First-principles data

trigonal Ru2SrO6 in #162 by r²SCAN -> formation energy per atom -1.68 eV/atom
orthorhombic Cd2Mg2Te3Se in #35 by r2SCAN+rVV10 -> formation energy per atom -0.84 eV/atom
Al3Se in R-3m by r²SCAN -> formation energy per atom -0.06 eV/atom
triclinic NiAsO3 in #1 by r2SCAN+U -> formation energy per atom -1.16 eV/atom
monoclinic Zn2BiNa3O6 in #12 by r²SCAN -> formation energy per atom -1.57 eV/atom
rhombohedral Sc2GeSb in #166 by r²SCAN -> formation energy per atom -0.86 eV/atom
trigonal Fe5Ge in #164 by r²SCAN -> formation energy per atom -0.05 eV/atom
Mg3Nb6O11 in P-3m1 by HSE -> formation energy per atom -2.56 eV/atom
orthorhombic AlSiCN in #26 by r²SCAN -> formation energy per atom -0.93 eV/atom
Ruddlesden-Popper SnBa2O4 in #139 by r²SCAN -> formation energy per atom -2.61 eV/atom
tetragonal ZnNdAsO in #129 by r²SCAN -> formation energy per atom -2.00 eV/atom
orthorhombic SiSeS in #46 by r2SCAN+rVV10 -> formation energy per atom -0.61 eV/atom